DFT results

Ta<sub>2</sub>MoCB<sub>2</sub> (#6) | DFT-r2SCAN | mean distance from the B site to its 5 nearest neighbours: 2.092 Å